First-principles data

* Pt0.508Fe0.492 (Fm-3m), random mixed crystal: r2SCAN mean sizes of spin moments in atomic spheres (Fe) 3.22 μB, mean sizes of spin moments in atomic spheres (Pt) 0.36 μB
* Cu2CdSiTeSe3 (Cm), (110) surface, ending in half a plane of Te over Cd, from the bulk band edges: r2SCAN ionization energy 4.51 eV
* indium vanadate-III, In on the vanadium site (In_{V}): r2SCAN with HSE06 band edges transition level above valence band (+3/+2) 0.44 eV, transition level below conduction band (+3/+2) 4.27 eV, transition level above valence band (+2/+1) 1.75 eV, transition level below conduction band (+2/+1) 2.96 eV
* Y2ZnSe4 (Fd-3m), F on Se's site, in the growth that favours it most: r2SCAN+rVV10 with HSE06 band edges formation energy with Fermi level in mid gap -0.10 eV